GaAl4P2As3 (space group R3m), Si substituting for Ga, 1 in 4
functional: HSE
calculated maximum gap around the Fermi energy: 1.779 eV
calculated occupied-unoccupied gap: 0.000 eV

GaMnSi(101) (space group I4/mmm), film thickness 8.7 Å
functional: r²SCAN
remark: doubtful
mean distance to the closest neighbouring atom: 2.395 Å
film thickness t from the outermost nuclear positions: 8.270 Å
minimum atomic pair distance r<sub>min</sub>: 2.327 Å

rhombohedral AlBiO<sub>3</sub>, vanadium-on-Bi substitution, substituted fraction x = 1/8
functional: r²SCAN+rVV10
total spin magnetic moment of the cell: 2 μB
maximum spin magnetic moment on a single atom: 1.690 μB

IrMg<sub>4</sub>RhSn<sub>2</sub> (space group P-6m2), neutral Rh on the Mg site (RhMg) (next to 1 Ir, 4 Mg, 3 Rh and 3 Sn), periodic cell with 32 atoms
functional: r²SCAN
average outward breathing displacement of the defect's nearest neighbours: -0.134 Å
largest displacement magnitude among host-lattice atoms: 0.467 Å